Computed values

| crystal | space group | functional | states at the Fermi level per eV per atom of its element (La 5d) | states at the Fermi level per eV per atom of its element (La 4f) | states at the Fermi level per eV per atom of its element (Ru 4d) | states at the Fermi level per eV per atom of its element (Al 3p) |
|---|---|---|---|---|---|---|
| hexagonal La2Ru3Al | P63/mmc | r²SCAN | 0.53 | 0.076 | 0.75 | 0.38 |